Simulation summary

Within DFT-r2SCAN, orthorhombic Zr₃RhGa₃ [Cmcm] is found to have a shortest Rh–Ga distance of 2.48 angstrom, a NN Ga–Ga separation of 2.49 angstrom and a shortest Zr–Ga distance of 2.75 angstrom.
Within DFT-r2SCAN, rhombohedral Ti₃Rh₄Cu [R-3m] is found to have a shortest Ti–Rh distance of 2.53 angstrom and a shortest Rh–Cu distance of 2.68 angstrom.
Within DFT-r2SCAN, orthorhombic NiPdGe₂ [Pmn2₁] is found to have a shortest Pd–Ge distance of 2.40 angstrom and a shortest Ni–Ge distance of 2.42 angstrom.
Within r²SCAN+rVV10, triclinic C₁₂H₂₀Cl₈N₂Ni₃O₂ [P-1] is found to have a shortest Ni–Cl distance of 2.37 angstrom.
Within r²SCAN+rVV10, monoclinic CuMo₆Te₆ [C2] is found to have a shortest Cu–Te distance of 2.59 angstrom, a NN Mo–Mo separation of 2.63 angstrom and a shortest Mo–Te distance of 2.79 angstrom.
Within DFT-r2SCAN, monoclinic AgPdF₄ [C2/c] is found to have a shortest Pd–F distance of 1.95 angstrom and a shortest Ag–F distance of 2.31 angstrom.
orthorhombic Rh₆Ga₅Sn [Cmmm] was studied in DFT-r2SCAN, where its shortest Rh–Ga distance equals 2.59 angstrom and its shortest Rh–Sn distance equals 2.69 angstrom.
orthorhombic SrPd₅Ga₂ [Immm] was studied in DFT-r2SCAN, where its shortest Pd–Ga distance equals 2.41 angstrom and its shortest Sr–Pd distance equals 3.30 angstrom.
HfZrNiRh [F-43m] was studied in DFT-r2SCAN, where its shortest Hf–Rh distance equals 2.80 angstrom and its shortest Zr–Ni distance equals 2.80 angstrom.
K2MnBr6 [P21/c] was studied in r²SCAN+U+rVV10, where its shortest Mn–Br distance equals 2.48 angstrom and its shortest K–Br distance equals 3.33 angstrom.
monoclinic ZrV₂F₈ [C2/m] was studied in r²SCAN+U, where its shortest Zr–F distance equals 2.01 angstrom and its shortest V–F distance equals 2.06 angstrom.
C24H22Cu2I2N4 [P-1] was studied in r²SCAN+rVV10, where its shortest H–C distance equals 1.08 angstrom, its shortest N–C distance equals 1.33 angstrom, its NN C–C separation equals 1.39 angstrom, its shortest N–Cu distance equals 1.94 angstrom and its shortest Cu–I distance equals 2.54 angstrom.
La2MnRh3Ge4 [P-4m2] was studied in DFT-r2SCAN, where its shortest Rh–Ge distance equals 2.46 angstrom, its shortest Mn–Ge distance equals 2.52 angstrom and its shortest La–Ge distance equals 3.23 angstrom.
Within DFT-r2SCAN, Sm3TlC [Pm-3m] is found to have a shortest Sm–C distance of 2.52 angstrom and a shortest Sm–Tl distance of 3.56 angstrom.
Within DFT-r2SCAN, orthorhombic Ta₃Al₅ [Cmmm] is found to have a shortest Ta–Al distance of 2.72 angstrom and a NN Al–Al separation of 2.78 angstrom.
triclinic C₁₈H₃₆B₂₀Cu₂ [P-1] was studied in r²SCAN+rVV10, where its shortest C–H distance equals 1.08 angstrom, its shortest B–H distance equals 1.18 angstrom, its NN C–C separation equals 1.39 angstrom and its shortest Cu–C distance equals 1.91 angstrom.
orthorhombic Zr₂TaAu [Pmmm] was studied in DFT-r2SCAN, where its shortest Zr–Ta distance equals 2.96 angstrom and its shortest Zr–Au distance equals 2.98 angstrom.
rhombohedral Rb₂PbZnCl₆ [R-3] was studied in r²SCAN+rVV10, where its shortest Zn–Cl distance equals 2.45 angstrom, its shortest Pb–Cl distance equals 2.83 angstrom and its shortest Rb–Cl distance equals 3.30 angstrom.
Within DFT-r2SCAN, h-BN-type ZnO [P6₃/mmc] is found to have a shortest Zn–O distance of 1.97 angstrom.
Rb2MgNp3O12 [C2/m] was studied in r²SCAN+U, where its shortest Np–O distance equals 1.85 angstrom, its shortest Mg–O distance equals 2.05 angstrom and its shortest Rb–O distance equals 3.23 angstrom.
TaV4Al3 [Pmmm] was studied in DFT-r2SCAN, where its shortest V–Al distance equals 2.68 angstrom, its NN Al–Al separation equals 2.69 angstrom, its shortest Ta–Al distance equals 2.69 angstrom and its NN V–V separation equals 2.69 angstrom.
rhombohedral HfPd₁₂Cu₆ [R-3] was studied in DFT-r2SCAN, where its shortest Pd–Cu distance equals 2.65 angstrom, its NN Pd–Pd separation equals 2.66 angstrom and its shortest Hf–Pd distance equals 2.76 angstrom.
monoclinic BaCa₆ [C2/m] was studied in DFT-r2SCAN, where its NN Ca–Ca separation equals 3.87 angstrom and its NN Ba–Ba separation equals 4.00 angstrom.
Y2Sc2BiSb [I4mm] was studied in r²SCAN+rVV10, where its shortest Sc–Sb distance equals 3.05 angstrom, its shortest Sc–Bi distance equals 3.11 angstrom and its shortest Y–Sb distance equals 3.15 angstrom.